Simulation summary

V_Al–V_Zr complex in zirconium trialuminide (Al3Zr) (Pm-3m) was studied in r2SCAN (remark: this method missed its lab check on diffusion in compounds; a lower path may exist), where its migration barrier equals 2.45 eV, its Q (formation plus migration), stoichiometric crystal at 300 °C equals 3.81 eV and its E_m relative to the lowest metastable minimum on the path equals 2.32 eV.
Within PBEsol, diffusion of the O vacancy along the (-111) twin boundary in monoclinic HfO2 (charge +2) (remark: not checked against measurements; no finite-size charge correction; the two grains differ in potential) is found to have a migration energy barrier in the [101] direction of 0.83 eV, a migration energy in the plane, orthogonal to [101] of 1.07 eV and a lowest-direction migration energy relative to bulk of 0.06 eV.
Ag_i migration in β-silicon nitride (path: the lowest for long-range travel along one line, charge 0) was studied in HSE06 (remark: not checked against measurements), where its migration barrier equals 0.07 eV and its volume of migration, defined as +∂E_m/∂p equals 0.0 Å3.
Within PBEsol, diffusion of the pair of substitutional Ge and a vacancy on Si sites along the Σ5 (210)[001] symmetric tilt grain boundary in diamond-cubic Si (charge 0) (remark: not checked against measurements) is found to have a migration energy barrier in the [001] direction of 1.79 eV, a migration energy barrier in the [1-20] direction of 1.83 eV, a lowest-direction migration energy relative to bulk of 1.45 eV and a migration barrier in the easiest direction minus the bulk's, plus the segregation energy of -0.11 eV.
Si migration by the vacancy mechanism in Ti2N (P42/mnm) (on Ti's site, paired with a vacancy of Ti) was studied in HSE06 on r2SCAN geometries (remark: not checked against measurements; a hybrid on so coarse a k-mesh is unreliable in a metal; activation energies built on it missed their lab check), where its migration energy for three-dimensional diffusion equals 2.32 eV.
Substitutional Ca on the Si sublattice paired with a single Si vacancy in calcium monosilicide (CaSi) (Cmcm) was studied in PBEsol (remark: the same calculation in r2SCAN missed its lab check on diffusion in compounds), where its activation energy for migration along [001] equals 1.72 eV, its activation energy for diffusion along c (formation + migration), stoichiometric crystal at 300 °C equals 5.58 eV and its activation energy for c-axis migration, measured from the lowest-lying metastable configuration on the path equals 0.71 eV.
Within r2SCAN, the Ni adatom on Ni/Si-terminated fluorite NiSi2(331) (ideal cut, lowest-energy termination) (remark: this method missed its lab check on pure metals' adatoms; a lower path may exist; this ideal face wouldn't be stable in equilibrium) is found to have an activation energy for migration along [-110] of 1.64 eV, a migration energy in the [-110] direction referenced to the lowest metastable state on the path of 1.47 eV and a migration barrier across [-110] of 2.45 eV.
adsorbed atomic Mo on the Mo(321) surface (bcc phase) (in a larger cell of 144 sites, ideal cut) was studied in RPBE (remark: the same calculation in r2SCAN missed its lab check), where its activation energy for migration along [-111] equals 0.67 eV and its migration barrier across [-111] equals 1.56 eV.